Computed values

- V_O with added N near the a-Al$_{2}$O$_{3}$/a-InGaZn$_{4}$O$_{7}$ interface, at a depth of 0.2 Å in amorphous InGaZn$_{4}$O$_{7}$ from interface 2: HISS (remark: one site in one model; a metastable level in HSE06; the glass itself may hold the carrier; includes a wider rearrangement of the stack; the same calculation in HSE06 missed its lab check) thermodynamic transition level ε(+3/+2) relative to the valence band maximum of amorphous InGaZn$_{4}$O$_{7}$ 2.55 eV
- O vacancy with 2 N in place of 2 O beside it near the interface of amorphous HfO$_{2}$ on amorphous InGaZn$_{4}$O$_{7}$, at a depth of 0.6 Å in amorphous InGaZn$_{4}$O$_{7}$ from interface 1: TASK (remark: one site in one model; a metastable level in HSE06; the glass itself may hold the carrier; includes a wider rearrangement of the stack; the same calculation in HSE06 missed its lab check) thermodynamic transition level ε(+1/0) relative to the valence band maximum of amorphous InGaZn$_{4}$O$_{7}$ 0.64 eV